Calculated properties

According to r²SCAN+rVV10, MnRu2Se5 (Cmc21) has a density of 7.32 g/cm³, an energy relative to competing phases of 55 meV per atom, an E_coh per atom of 4.38 eV atom⁻¹ and an electronic DOS g(E_F) of 0.03 per eV per atom. According to r²SCAN+rVV10, YCu5S4 (Cc) has a net spin moment of 0.00 μ_B/atom. At the r²SCAN+rVV10, harmonic level, Cu3ZnTe4 (I-42m) shows a lowest Γ-point optical phonon frequency (r2SCAN, negative if imaginary) of 59 cm⁻¹, a max. phonon frequency at q = 0 (r2SCAN, without NAC) of 196 cm⁻¹, a lowest cell-doubling phonon frequency (r2SCAN, negative if imaginary) of 34 cm⁻¹, a largest imaginary phonon frequency (r2SCAN, given as negative, 0 if none) of 0 cm⁻¹, a highest r2SCAN phonon frequency of 199 cm⁻¹ and a first moment of the normalized r2SCAN phonon density of states of 128 cm⁻¹. According to r2SCAN meta-GGA, W2CuSn (R-3m) has an E_form of 0.09 eV atom⁻¹. According to r²SCAN+rVV10, CsTlGe2Te3 (P213) has a density of 5.42 g/cm³, an energy relative to competing phases of 142 meV per atom and an E_coh per atom of 2.98 eV atom⁻¹. At the r2SCAN meta-GGA level, Ti3Mo2C3N2 (R-3m) shows a G of 179 GPa and a Young's modulus of 450 GPa. At the r²SCAN+rVV10 level, FeSnAs (P21) (remark: the magnetic order is undecided) shows a net spin moment of 0.00 μ_B/atom. At the r²SCAN+U level, AuCrTiMoO6 (Pmmm) shows a density of 6.28 g/cm³ and an energy relative to competing phases of 247 meV per atom. According to r2SCAN meta-GGA, the (10-1) surface of K10MgSc8GeS20 (P2) has a surface energy per unit area of 0.35 J/m². At the r²SCAN+DMFT on the frontier bands at 600 K, paramagnetic level, Ruddlesden-Popper Sr3Mo2O7 (I4/mmm) (bands: r2scan, kelvin: 600) shows a band gap in the paramagnetic state (frontier-band DMFT) of 0.0 eV and a persistent local magnetic moment along one axis in the paramagnetic state (frontier-band DMFT) of 0.8 Bohr magnetons. According to r²SCAN+U+rVV10, Li7CdMn6S7Br7 (R3) has a net spin moment of 0.00 μ_B/atom. At the r2SCAN meta-GGA level, YFeScCrN4 (P21/m) shows a theoretical direct band gap of 0.44 eV. According to r²SCAN+rVV10, Ti2VSiP5 (P3m1) has an atomic volume of 16.6 Å^3/atom. At the r2SCAN meta-GGA level, Li19Sc4RhGa8 (F-43m) shows a net spin moment of 0.00 μ_B/atom. According to r2SCAN meta-GGA, CaMgFeTe3 (Cm) (remark: the magnetic order is undecided) has a net spin moment of 0.04 μ_B/atom. At the r2SCAN meta-GGA level, Ca3O2 (P21/m) shows a density of 2.66 g/cm³, an E_coh per atom of 4.92 eV atom⁻¹ and an electronic DOS g(E_F) of 0.22 per eV per atom.